optB88-vdW//rev-vdW-DF2 predicts that the elementary step SiH2CH2CHCH2* + * → SiHCH2CHCH2* + H* on CoSi2(111) with Si termination (remark: the same calculation in rev-vdW-DF2 missed its lab check) has a transition-state energy relative to the adsorbed reactant of 0.27 eV. r2SCAN+rVV10//rev-vdW-DF2 predicts that Ti(C6H6)(NH3)* dissociation into Ti(C6H6)* and NH3* on the N/Ti-terminated TiN(100) surface (remark: the same calculation in rev-vdW-DF2 missed its lab check; the saddle has no imaginary mode on a rigid slab) has a transition-state energy relative to the adsorbed reactant of 0.26 eV. r2SCAN+rVV10//rev-vdW-DF2 gives the dissociation step *cyclo[C(CH2CH3)(SiI)CHCHCHCH] → *C5H4Et + *SiI on IrSi(011) (Si-terminated, axes b < a < c) (remark: the same calculation in rev-vdW-DF2 missed its lab check) a transition-state energy relative to the adsorbed reactant of 0.94 eV. rev-vdW-DF2 predicts that the dissociation of adsorbed CH2CC(O)CCHCHC into adsorbed CHCC(O)CCHCHC and H on Ir(111) (remark: this method missed its lab check) has a transition-state energy relative to the adsorbed reactant of 0.45 eV. rev-vdW-DF2 gives the reaction CCHCHCCHO* → CCHCHCCO* + H* on Rh(211) (remark: this method missed its lab check) a transition-state energy relative to the adsorbed reactant of 0.83 eV. RPBE//rev-vdW-DF2 predicts that the reaction SiF2I2* → SiFI2* + F* on Si-terminated tetragonal MoSi2(112) (remark: the reactant is unbound in this method, so this means little) has a transition-state energy relative to the adsorbed reactant of 1.13 eV. RPBE//rev-vdW-DF2 predicts that the decomposition of adsorbed Mo(NH3)I to adsorbed MoI and NH3 over the Mo/N-terminated (001) surface of β-Mo2N has a transition-state energy relative to the adsorbed reactant of 0.90 eV. optB88-vdW//rev-vdW-DF2 gives Al(N(CH3)2)3F(ad) → Al(N(CH3)2)3(ad) + F(ad) on Al3Ta(110) (Al-terminated) (remark: the same calculation in rev-vdW-DF2 missed its lab check) a transition-state energy relative to the adsorbed reactant of 0.59 eV. RPBE//rev-vdW-DF2 gives the dissociation of adsorbed CH3C(CH3)NC(CH3)(O)O into adsorbed CH3C(CH3)NC(CH3)O and O on Cu(111) a transition-state energy relative to the adsorbed reactant of 0.21 eV. r2SCAN+rVV10//rev-vdW-DF2 gives the dissociation of adsorbed CH2C(CH)CH2 into adsorbed CH2C(C)CH2 and H on Mo(111) (remark: the same calculation in rev-vdW-DF2 missed its lab check) a transition-state energy relative to the adsorbed reactant of 0.32 eV. rev-vdW-DF2 gives the elementary step SiFN(CH3)2* + * → SiN(CH3)2* + F* on NbSi2(10-12) with Si termination (remark: this method missed its lab check) a transition-state energy relative to the adsorbed reactant of 0.93 eV. rev-vdW-DF2 predicts that CCC* → C2* + C* on Ni/Si-terminated NiSi(111) (remark: this method missed its lab check; a much lower path may exist) has a transition-state energy relative to the adsorbed reactant of 2.10 eV. rev-vdW-DF2 gives the reaction Ru(tmm)* → Ru* + tmm* on Ru(10-11) (tmm: trimethylenemethane) (remark: this method missed its lab check; an earlier saddle may be higher) a transition-state energy relative to the adsorbed reactant of 0.28 eV. RPBE//rev-vdW-DF2 gives splitting of SiClCH3* into co-products CH3* and SiCl* on the (111) face of nickel a transition-state energy relative to the adsorbed reactant of 0.88 eV. rev-vdW-DF2 gives SiH3SiH2SiH2* dissociation to SiH3SiH2* + SiH2* on Si-terminated WSi2(112) (tetragonal phase) (remark: this method missed its lab check) a transition-state energy relative to the adsorbed reactant of 0.67 eV. RPBE//rev-vdW-DF2 gives the decomposition of chemisorbed or physisorbed CHC to surface-bound C2 and H on Al/Ni-terminated NiAl(110) a transition-state energy relative to the adsorbed reactant of 1.33 eV.